Computed values

r2SCAN+rVV10 gives the reaction Sb(CH3)3(g) → Sb(CH3)2* + CH3* (dissociative adsorption; Sb(CH3)2 goes to the As atom and CH3 to the Ga atom) at a threefold atom at the trench's edge and the dimer atom that it bears (bare Ga and bare As) on clean GaAs(001) beta2(2x4) (2.55 nm² simulation cell) a r(Sb-As), bond formed, in the product geometry of 2.64 angstrom and a r(C-Ga), bond formed, in the product geometry of 1.97 angstrom.